Crystal & Space group & System & Theory & Remark & Result \\
\hline
Sr₄PtAu & P4/mmm, #123 & - & r²SCAN+rVV10 & - & DOS near EF (about ±0.2 eV) 0.621 states/eV per atom \\
ZnAlBO₄ & I4̄, #82 & external pressure of 12 GPa & r²SCAN & - & unit-cell edge length a 4.419 Å; c lattice constant 6.772 Å; mass per unit volume 4.197 g/cc; average nearest-neighbor distance 1.566 Å; shortest bond length from B to its first coordination sphere 1.458 Å; d_max from B to its first coordination shell 1.458 Å \\
K₆F₄BrCl & C2/m, #12 & - & LDA & doubtful & direction-averaged hole mass mh (harmonic mean) 1.583 m₀ \\
alarsite (aluminum arsenate) & - & +1.5% (0001) biaxial strain & PET-OMat-S (machine-learned potential) & - & energy relative to the unstrained structure 1.236 meV atom⁻¹; mean in-plane normal stress in the tension-positive convention 0.886 GPa \\